Computed values

- Cu₃CdZnIn(10-11) surface (space group No. 160): r²SCAN E_ads of CH₃ (this calculation's functional) 0.64 eV